DFT results

crystal; symmetry; method; DOS within ~0.4 eV of EF [states/eV per atom]
CaMgIn; I4/mmm; OFR2; 0.608